Computed values

r2SCAN+rVV10 gives IBr (Cmcm) an average Bader charge of I of 0.23 e and an average Bader charge of Br of -0.23 e.
r²SCAN predicts that orthorhombic Pr2Co2Al (Immm) has an average Bader charge of Pr of 1.18 e, an average Bader charge of Co of -1.27 e and an average Bader charge of Al of 0.18 e.
r²SCAN gives orthorhombic Hf6Zn5In (Immm) an average Bader charge of Hf of 0.99 e, an average Bader charge of Zn of -0.98 e and an average Bader charge of In of -1.03 e.
r2SCAN+U gives triclinic MgV5O10 (P1) an average Bader charge of Mg of 1.76 e, an average Bader charge of V of 2.10 e and an average Bader charge of O of -1.22 e.
r²SCAN gives tetragonal Nb8Fe2PdSb4 (I-42m) an average Bader charge of Nb of 0.69 e, an average Bader charge of Fe of -0.77 e, an average Bader charge of Pd of -0.52 e and an average Bader charge of Sb of -0.87 e.
r2SCAN+rVV10 gives SnGeSe2 (P21/m) an average Bader charge of Sn of 0.86 e, an average Bader charge of Ge of 0.69 e and an average Bader charge of Se of -0.78 e.
r²SCAN predicts that CrB-type ThCo has an average Bader charge of Th of 1.17 e and an average Bader charge of Co of -1.17 e.
r²SCAN predicts that rhombohedral CrMnNi4Sn2 (R-3m) has an average Bader charge of Cr of 0.74 e, an average Bader charge of Mn of 0.67 e, an average Bader charge of Ni of -0.46 e and an average Bader charge of Sn of 0.21 e.
r2SCAN+U predicts that trigonal FeTiSbO6 (P-31c) has an average Bader charge of Fe of 2.02 e, an average Bader charge of Ti of 2.39 e, an average Bader charge of Sb of 3.06 e and an average Bader charge of O of -1.25 e.
r²SCAN gives Sc2MgIr4Ga (P4/mmm) an average Bader charge of Sc of 1.62 e, an average Bader charge of Mg of 1.62 e, an average Bader charge of Ir of -1.38 e and an average Bader charge of Ga of 0.66 e.
r2SCAN+rVV10 predicts that tetragonal Zr2GeSiTe2 (P-4m2) has an average Bader charge of Zr of 1.60 e, an average Bader charge of Ge of -0.73 e, an average Bader charge of Si of -0.58 e and an average Bader charge of Te of -0.94 e.
r²SCAN gives monoclinic SrEu2UO6 (P21/c) an average Bader charge of Sr of 1.60 e, an average Bader charge of Eu of 1.83 e, an average Bader charge of U of 2.75 e and an average Bader charge of O of -1.34 e.
r2SCAN+U gives monoclinic Ra3U4O12 (C2/m) an average Bader charge of Ra of 1.63 e, an average Bader charge of U of 2.69 e and an average Bader charge of O of -1.30 e.
r²SCAN predicts that Zr6AgAl (I4/mmm) has an average Bader charge of Zr of 0.37 e, an average Bader charge of Ag of -1.28 e and an average Bader charge of Al of -0.91 e.
r²SCAN predicts that Fr3AlF6 (Fm-3m) has an average Bader charge of Fr of 0.93 e, an average Bader charge of Al of 2.63 e and an average Bader charge of F of -0.91 e.
r2SCAN+U gives Cu2CoSeO6 (C2/c) an average Bader charge of Cu of 1.23 e, an average Bader charge of Co of 1.42 e, an average Bader charge of Se of 2.78 e and an average Bader charge of O of -1.11 e.
r2SCAN+rVV10 predicts that C11H13NO3S (P-1) has an average Bader charge of C of 0.15 e, an average Bader charge of H of 0.05 e, an average Bader charge of O of -1.31 e, an average Bader charge of N of -1.40 e and an average Bader charge of S of 3.10 e.
r²SCAN predicts that orthorhombic YCu2GaAl (Imm2) has an average Bader charge of Y of 1.72 e, an average Bader charge of Cu of -0.90 e, an average Bader charge of Ga of -1.19 e and an average Bader charge of Al of 1.28 e.
r²SCAN gives orthorhombic Sc6InSi2 (Immm) an average Bader charge of Sc of 1.12 e, an average Bader charge of In of -2.37 e and an average Bader charge of Si of -2.16 e.
r²SCAN gives Ti2W2C3 (C2/m) an average Bader charge of Ti of 1.66 e, an average Bader charge of W of 1.00 e and an average Bader charge of C of -1.77 e.
r²SCAN predicts that Ca3Ni4Ge2 (C2/m) has an average Bader charge of Ca of 1.34 e, an average Bader charge of Ni of -0.67 e and an average Bader charge of Ge of -0.67 e.
r²SCAN predicts that monoclinic V5Ru6Ge (P2/m) has an average Bader charge of V of 1.11 e, an average Bader charge of Ru of -0.95 e and an average Bader charge of Ge of 0.12 e.
r²SCAN predicts that orthorhombic Ga2GeO4F2 (Pnma) has an average Bader charge of Ga of 2.12 e, an average Bader charge of Ge of 2.52 e, an average Bader charge of O of -1.30 e and an average Bader charge of F of -0.78 e.
r2SCAN+rVV10 gives TlSnSe3 (P-1) an average Bader charge of Tl of 0.60 e, an average Bader charge of Sn of 1.31 e and an average Bader charge of Se of -0.64 e.